{"compound": "BaO3Ti", "space_group": "C2/m", "system": "(001) slab, 12.1 Å thick film", "measured": "BaO3Ti (P4mm): electron affinity 3.82 eV", "method": "optPBE-vdW", "electron affinity [eV]": 2.7}
{"compound": "S6Sn2Te", "space_group": "P-31m", "system": "2D sheet, layer number N = 1", "method": "TM", "electron affinity [eV]": 4.8}